| crystal | symmetry | measured | method | remark | formation energy [eV per atom] |
|---|---|---|---|---|---|
| Hf9Zr | P-6m2, No. 187 | - | AM05 | - | 0.0 |
| ScInSe2Te | R3m | - | PBE | doubtful: it includes the strain energy of another functional's geometry | -0.9 |
| AuSn3 | Fm-3m, No. 225 | - | PBEsol | doubtful: it includes the strain energy of another functional's geometry | 0.1 |
| NaNbO3 | R3c | NaNbO3 (orthorhombic, Pbcm): formation enthalpy -1287 kJ/mol (298 K) | MACE-MPA-0 (machine-learned potential) | - | -2.6 |
| Pb3CdSn2S6 | Cmmm, No. 65 | - | r2SCAN | - | -0.6 |
| Cd3Be3SSe5 | P3m1, No. 156 | - | PBE+D3 | - | -0.6 |
| cubic LaAlO3 | Pm-3m | La2Al2O6 (R-3c): formation enthalpy -3588 kJ/mol (298 K) | PBE | - | -3.3 |
| SiGe3O8 | P3m1, No. 156 | - | revPBE | doubtful: it includes the strain energy of another functional's geometry | -1.6 |